First-principles data

compound	case	method	shortest Bi–Ga separation, defect charge +1 [angstrom]	off-center displacement of Bi (charge state +1) [angstrom]
zinc-blende gallium(III) phosphide	substitutional bismuth on the phosphorus site	DD-RSH-CAM	2.59	0.04